First-principles data

1. W diffusion along the Σ9 (221)[1-10] symmetric tilt grain boundary in fcc Ir: RPBE (remark: the same calculation in r2SCAN missed its lab check) energy change on segregation from the lowest-energy site in bulk Ir (negative if energetically favourable) -0.18 eV